| Formula | Symmetry | Method | Remark | Net magnetic moment [μB per atom] |
|---|---|---|---|---|
| BaNb2Si4O14 | Cmm2 | r²SCAN | - | 0.0 |
| LaSb3Te7Se2 | C2221 | r²SCAN | - | 0.0 |
| B2InLaO6 | R-3 | r²SCAN | - | 0.0 |
| alpha-SrCN2 | Pnma | r²SCAN | - | 0.0 |
| BNTe3 | P321 | r2SCAN+rVV10 | - | 0.0 |
| GeO2 | P-62c | HSE | - | 0.0 |
| Au11Ga20K | P4mm | r2SCAN+rVV10 | - | 0.0 |
| K3Y2ScS6 | C2 | r²SCAN | - | 0.0 |
| LiN5Si3Zn | P2_1 | HSE | - | 0.0 |
| BaTe2Tl2 | R-3m | rev-vdW-DF2 | - | 0.0 |
| B6Be4O12S | R3c | r²SCAN | - | 0.0 |
| HfFeSb | F-43m | r²SCAN | - | 0.3 |
| CuLu3O6 | P-1 | r2SCAN+U | - | 0.0 |
| NF3·HF | Cm | r2SCANh | - | 0.0 |
| Zr4Nb3VC4N4 | P4mm | r²SCAN | - | 0.0 |
| ordered Ga0.25Al1.75Te3 | Pm | r2SCAN+rVV10 | - | 0.0 |
| LaPd4Ag | Cmmm | r²SCAN | - | 0.0 |
| Ta2MoO6 | P42/mnm | r²SCAN | - | 0.0 |
| Hg5Na | P6/mmm | r²SCAN | - | 0.0 |
| Br3Sc | R-3c | r2SCAN+rVV10 | - | 0.0 |
| Ir3LaO6 | C2/m | r²SCAN | - | 0.0 |
| BiFLa2O | I-4m2 | r²SCAN | - | 0.0 |
| Cs3Sb8Ta | C2 | r²SCAN | - | 0.0 |
| AlO4Ta | P2/c | r²SCAN | - | 0.0 |
| InTe4Y2 | R-3m | optB86b-vdW | - | 0.0 |
| GeMg2Se4 | Pnma | r²SCAN | - | 0.0 |
| BrN3Y4 | P3m1 | r2SCAN+rVV10 | the magnetic order is undecided | 0.1 |
| Sc6Al2N | Fm-3m | r²SCAN | the magnetic order is undecided | 0.1 |
| ordered Ge0.75Si0.25O2 | Cmmm | r2SCAN+rVV10 | - | 0.0 |
| Cd2InTaN4 | I-4 | HSE | - | 0.0 |
| Ba4Ge2N5NaO | P-1 | r²SCAN | - | 0.0 |
| O3TiZr2 | P-62m | r2SCAN+U | the magnetic order is undecided | 0.0 |